Computed values

## KAgC2 (space group P4/mmm, #123), (110) slab, d_slab = 12.0 Å
PBEsol results
surface energy σ: 0.15 J/m²

## R-Nb2O5 (space group C2/m, #12), (010) slab, d_slab = 9.6 Å
BLYP results
remark: doubtful: it includes the strain energy of another functional's geometry
surface energy σ: 0.58 J/m²

## Pt2Ag (space group P21/m, #11), (100) slab, d_slab = 8.1 Å
LDA results
remark: doubtful: it includes the strain energy of another functional's geometry
surface energy σ: 1.75 J/m²

## Pd2AsTe (space group P-6m2, #187), (11-20) slab, d_slab = 6.0 Å
r2SCAN results
surface energy σ: 0.58 J/m²

## BaZrP2 (space group R-3m), (11-20) surface, 5.9 Å film
PBEsol results
surface energy σ: 1.05 J/m²

## W4Mo3 (space group C2/m, #12), (001) slab, d_slab = 10.4 Å
PBEsol results
surface energy σ: 4.08 J/m²

## LiN3 (space group R-3m, #166), (11-20) slab, d_slab = 4.9 Å
PBEsol results
surface energy σ: 0.18 J/m²

## Au5In2Sb2 (space group P-3m1, #164), (11-20) slab, d_slab = 6.1 Å
PET-OMat-S (machine-learned potential) results
remark: doubtful: the cell's symmetry or starting geometry may have kept it from a lower structure
surface energy σ: 0.47 J/m²

## InAl2P2As (space group P63mc, #186), (10-10) slab, d_slab = 10.4 Å
PBEsol+D3 results
remark: doubtful: it includes the strain energy of another functional's geometry
surface energy σ: 0.77 J/m²

## Sc2Ag2Al (space group Cmmm, #65), (110) slab, d_slab = 8.4 Å
OFR2 results
remark: doubtful: it includes the strain energy of another functional's geometry
surface energy σ: 1.54 J/m²

## InAl4As3Sb2 (space group Cm, #8), (010) slab, d_slab = 4.2 Å
HSE06 results
surface energy σ: 0.51 J/m²

## Ca2Pd (space group P-62m), (10-10) surface, 6.8 Å film
LDA results
remark: doubtful: it includes the strain energy of another functional's geometry
surface energy σ: 0.76 J/m²